compound	symmetry	system	theory	closest antimony–carbon distance, charge state +1 [Å]	magnitude of the Sb displacement from its lattice site for defect charge +1 [Å]	closest antimony–carbon distance, charge state 0 [Å]	magnitude of the Sb displacement from its lattice site for defect charge 0 [Å]
carbon	Fd-3m, No. 227	Sb$_{\mathrm{C}}$ center	r²SCAN	1.87	0.01	1.87	0.01